Calculated properties

formula & symmetry & system & method & remark & result \\
\hline
Na$_{7}$Pd$_{3}$As & R3m, No. 160 & spin polarisation off & r²SCAN & - & density 3.07 g/cm³; cohesive energy 2.25 eV/atom; states at Fermi level 0.661 per eV per atom \\
SbBO3 & P21 & gap: HSE06, wavelength: 589, thickness: 500 & r2SCAN with independent particles and HSE06's gap & - & electronic permittivity by independent particles 3.67 \\
BaP$_{3}$ & C2/m, No. 12 & - & r2SCAN+rVV10 & without LO-TO splitting & highest zone-center phonon frequency 450 cm⁻¹ \\
SmInSe$_{2}$ & R$\bar{3}$m, No. 166 & temperature: 300, carriers: holes, doping: 19 & strained cells' stresses (PBEsol) & - & longitudinal modulus, as AMSET was given it 73 GPa \\
half-Heusler TaFeSb & F-43m & - & r2SCAN, Reuss's bound at 300 K & - & Reuss bulk modulus at 300 K by r2SCAN 185 GPa \\
NaMg2In4 & P4/mmm & - & r²SCAN & - & volume 26.9 Å³ per atom \\
Li$_{2}$SnBi & P4/mmm, No. 123 & - & r2SCAN+rVV10, from the optical spectrum & - & plasma energy of the free electrons 8.53 eV \\
skutterudite SrRu$_{4}$Sb$_{12}$ & - & - & PBEsol, Reuss's bound at 300 K & - & Reuss bulk modulus at 300 K by PBEsol 98.6 GPa \\
BaGa$_{2}$SnSe$_{6}$ & P1, No. 1 & - & r²SCAN & - & formation energy -1.00 eV per atom \\
Rb$_{2}$Te$_{5}$ & C2/m, No. 12 & - & HSE06 & - & calculated least direct gap 1.09 eV \\
BiClF$_{2}$ & P$\bar{3}$m1, No. 164 & - & HSE06 & - & calculated least direct gap 3.63 eV \\
Rb$_{2}$SbF$_{5}$ & Cmcm, No. 63 & gap: G0W0 & the Bethe-Salpeter equation (on r2SCAN's bands) & - & binding energy of the lowest singlet exciton by the Bethe-Salpeter equation 1.903 eV; height of the first bright exciton above the lowest singlet 0.000 meV; separation of the lowest singlet from the first that isn't dark 0.000 meV; total oscillator strength of the first bright exciton 2.54 per nm³; best-polarised oscillator strength of the first bright exciton 7.6 per nm³; height of the lowest singlet exciton above the lowest triplet 1181.2 meV \\
YAgO2 & P63/mmc & - & a calculation of effective masses (r2SCAN on HSE06's structure, without spin-orbit coupling) & - & hole mass in the lightest direction 2.24 mₑ; hole mass in the heaviest direction 6.16 mₑ; holes' distance to the next band at their edge 0.24 eV; electrons' least distance to the next band, among the states near their edge 1.03 eV; holes' least distance to the next band, among the states near their edge 0.00 eV; distance from the electrons' edge to the other spin's 0.00 eV \\
ScIrH$_{3}$ & Cmcm, No. 63 & - & r²SCAN & - & resistivity at 300 K of a square wire 8 nm wide in r2SCAN 6.9 μΩ cm \\
Rb2TlLuF6 & Fm-3m & - & r²SCAN & without LO-TO splitting & highest zone-center phonon frequency 516 cm⁻¹ \\
PtGa & P213 & - & r²SCAN & - & net magnetic moment 0.00 μB per atom \\